DFT results

formula  space group  case  functional  longest distance from Ga to its first shell of neighbours [Å]  strain normal to the (100) plane [%]
orthorhombic GaAl4Sb5  #44  (100) biaxial strain, ε = +1.5%  PBEsol  2.678  -0.899